Formula  Space group  Case  Method  Remark  Result
gaseous PbC9H25NOSi2 in the saturated vapor over solid Pb2(hmds)2(OiPr)2  -  molecular solid, P-1, 1 f.u. per primitive cell  r2SCAN+rVV10//rev-vdW-DF2  the same calculation in rev-vdW-DF2 missed its lab check on differences between like compounds; melting and decomposition are ignored  amount fraction at the temperature at which the equilibrium vapour pressure is 1 Torr 0.015
dissociation of adsorbed SiBr2I into adsorbed SiBr2 and I on Mo/Si-terminated tetragonal MoSi2(110)  -  -  harmonic transition-state theory on RPBE//rev-vdW-DF2  further bonds break past the saddle  log10 k_fwd (s⁻¹) at 200 °C 10.8; log10 k_fwd (s⁻¹) at 300 °C 11.1; log10 k_fwd (s⁻¹) at 400 °C 11.3; log10 kb (s⁻¹ per site, unit coverages) at 300 °C 9.2
bond-breaking step that turns adsorbed SiCl3F into adsorbed SiCl3 plus fluorine adatom on Co/Si-terminated CoSi2(110)  -  -  harmonic transition-state theory on rev-vdW-DF2  this method missed its lab check on barriers; the path may rise further; only an estimate, as no saddle converged  log10 k_fwd (s⁻¹) at 200 °C 4.7; log10 k_fwd (s⁻¹) at 300 °C 6.0; log10 k_fwd (s⁻¹) at 400 °C 6.9; log10 kb (s⁻¹ per site, unit coverages) at 300 °C 0.6; log10 γ at 300 °C, γ = reaction probability per gas-surface collision -6.9
1st TS of Ta-O scission in Ta2O5 wet etching (etchant HF, water solvent, cluster model TaO(OH)2-OTaO(OH)2)  -  3 further explicit waters, etchant at 1 mol/L, a path on which the metal first binds the new group; at this point: Ta-F forms  ωB97M-V/SMD//B3LYP-D4  -  Wiberg bond index (WBI) for the Ta-O bond to the departing group 0.74; WBI of the forming Ta–F bond 0.05
surface-hydroxylated m-HfO2(-111) (2.3 OH_t and 2.3 OH_br per nm²)  -  N atom (in C9H16HfN2; bonded to 2 C and Hf, and to Hf of the surface; N-C 1.48 Å, N-Hf 2.23 Å, N-surface Hf 2.44 Å) of the adsorbed product of the step O-Hf(C5H5)(NMe2)2* + O → O-Hf(C5H5)(NMe2)(NMeCH2)* + OH (earlier: HfCp(NMe2)3 binds at O-H and loses NMe2 as HNMe2), at a coverage of 0.76/nm²  PBEsol ΔSCF on r2SCAN+rVV10 geometries  not checked against measurements; the product may have lower forms  N 1s binding-energy shift relative to gas-phase HfCp(NMe2)3 (N bonded to 2 C and Hf), averaged over 3 atoms of this kind 0.19 eV
BN  F-43m  Er-on-B substitution  DD-RSH-CAM  -  nearest-neighbour Er–N distance, charge state +1 1.93 Å; erbium displacement from the lattice site in the +1 charge state 0.24 Å; nearest-neighbour Er–N distance, charge state 0 1.95 Å; erbium displacement from the lattice site in the 0 charge state 0.03 Å
amorphous indium zinc oxide with an atomic In:Zn ratio of 1:2  -  In atom (bonded to 5 O; 3.63 Å from the defect) at an O vacancy holding one H (charge +1; as H on metal; the missing O was bonded to 2 In and 2 Zn; nearest metals Zn at 2.0 Å, In at 2.1 Å, Zn at 2.1 Å, In at 2.5 Å and Zn at 2.9 Å)  LAK on r2SCAN geometries  such values missed their lab check, which had only other elements; a learned potential made the glass  C_Q(¹¹⁵In) -215 MHz
amorphous indium gallium oxide with an atomic In:Ga ratio of 1:1  -  O atom (bonded to 3 Ga; 2.49 Å from the defect) at interstitial H (charge -1; as H on metal; nearest metals Ga at 1.7 Å, In at 1.9 Å, Ga at 2.9 Å, Ga at 3.0 Å and In at 3.5 Å)  DFT (r2SCAN)  not checked against measurements; a learned potential made the glass; usually not the lowest form at this charge; without the cell's charged background, about 0.2 eV higher per unit of positive charge; with the core hole its sign may differ  initial-state ΔBE(O 1s) vs. the O mean in the defect-free film -0.17 eV; O 1s binding energy shift in the initial-state approximation, relative to the same atom without the defect -0.28 eV